First-principles data

Calculations on orthorhombic bismuth gallium oxide (BiGaO3) (Cmcm, #63) with HSE06 yield a volume of 13.6 Å³ per atom. Calculations on Nb2CAs MAX phase with r2SCAN+rVV10, from the Fermi surface yield a mean plasma frequency of 5.19 eV. Calculations on cubic Ba3 I3 P1 (Pm-3m, #221) with HSE06 yield a calculated least direct gap of 1.38 eV. Calculations on rhombohedral Ga1 S1 Si1 (R-3m, #166) with r2SCAN+rVV10, averaged at 300 K yield a mean hole mass of 0.45 mₑ. Calculations on Ba2HfNbO6 (P4/mmm) with r2SCAN+rVV10 yield a net moment of 0.09 μB per atom. With r2SCAN, we obtain for SrGd2Al2O7 (I4/mmm) an energy of formation of -3.51 eV per atom. With r2SCAN+rVV10, we obtain for CdGa2Te2Cl4 (P2/m) a volume of 28.3 Å³ per atom. Calculations on hexagonal scandium zirconium nitride (ScZr2N) (P6_3/mmc, #194) with r2SCAN yield a net moment of 0.00 μB per atom. Calculations on trigonal praseodymium magnesium phosphide (PrMg2P2) (P-3m1, #164) with r2SCAN (remark: 4f moments left out) yield a net moment of 0.00 μB per atom. Calculations on hexagonal Lu-Y-Zr-In compound LuY3ZrIn3 (P-6c2, #188) with r2SCAN yield a volume of 27.4 Å³ per atom. Calculations on Sc2Se3 (C2/m) with HSE06+D3 yield a calculated band gap of 1.12 eV. In experiments on Sc2Se3 (Fddd), the band gap is 2.13 eV. Calculations on monoclinic lithium scandium tantalum nitride (Li4ScTaN4) (P2/m, #10) with r2SCAN yield a net moment of 0.00 μB per atom.